crystal  symmetry  case  lab value  functional  remark  result
hexagonal RuCo3  P-6m2  P = 20 GPa  -  DFT (PBEsol)  -  theoretical E_g 0.0 eV
orthorhombic ZrTiS4  Cmmm  -  -  WC  -  theoretical E_g 0.0 eV
monoclinic ScNb3  P2/m  -3% axial strain in the [100] direction  -  DFT (PBE)  -  near-Fermi-level density of states (DOS, window half-width ≈ 0.2 eV) 1.351 states/eV per atom; uniaxial stress (+ tensile, − compressive) -2.467 GPa
Ni3Al4  C2/m  -  -  EAM (force field)  -  volume per atom 14 Å3/atom
GaAl3Sb4  Cc  -  -  DFT (r2SCAN)  -  average of the 4 shortest interatomic distances from the Sb site 2.673 angstrom
silicon-II  -  -  -  DFT (PBEsol)  -  near-Fermi-level density of states (DOS, window half-width ≈ 0.2 eV) 0.353 states/eV per atom; average Fermi velocity 12.71 10⁵ m/s
NbGa2  P6/mmm  -  -  DFT (r2SCAN)  without LO-TO splitting  ω_max(Γ) 218 cm-1
tetragonal BaCrSb2  I4/mmm  uniaxially strained by +2.4% along [100], zero transverse strain  -  MACE-MPA-0 (machine-learned potential)  -  E(ε) − E(0) 3.385 meV atom⁻¹; uniaxial stress (+ tensile, − compressive) 1.421 GPa
monoclinic HfTiW2Si4  Pm  -  -  DFT (PBEsol)  -  near-Fermi-level density of states (DOS, window half-width ≈ 0.2 eV) 0.345 states/eV per atom
ZrSeTe  -  two-dimensional (2D) nanosheet  -  MS2  -  theoretical E_g 0.0 eV
PbSi3Ge4  P3m1  -  -  DFT (PBE)  -  near-Fermi-level density of states (DOS, window half-width ≈ 0.2 eV) 0.102 states/eV per atom
trigonal TiAsCl  P3m1  -  -  TASK  -  CBM effective mass 2.34 m0
cubic potassium  Im-3m  -  C44 = 1.88 GPa (single crystal, 298 K, adiabatic), Poisson's ratio = 0.35 (bcc, polycrystal, derived from measured elastic moduli)  DFT (r2SCAN)  -  elastic stiffness constant C44 2.65 GPa; ν_H 0.337
ZrSiC2  P3m1  +1% uniaxial strain along [1-100]  -  HSE06@PBE  -  theoretical E_g 1.4 eV
triclinic Li2Al2SiGe3O12  P1  +1.6% axial strain in the [100] direction  -  PET-OMat-S (machine-learned potential)  -  E(ε) − E(0) 1.382 meV atom⁻¹; uniaxial stress (+ tensile, − compressive) 2.552 GPa
monoclinic SiGe  Cm  -  -  WC  -  theoretical direct gap E_g,dir 0.212 eV